Formula & Space group & Case & Functional & Remark & Energy relative to the unstrained cell [meV/atom] & Uniaxial stress, positive in tension [GPa] \\
\hline
Ba2 Nd1 O6 Sb1 & R-3 & ε_[0001] = -3.6%, uniaxial & PBEsol & doubtful: the cell may not be fully relaxed & 9.866 & -5.557 \\